First-principles data

Compound  Symmetry  Theory  Remark  Formation enthalpy [eV per atom]
Sc4CSe3  #139  BLYP  doubtful: it includes the strain energy of another functional's geometry  -1.35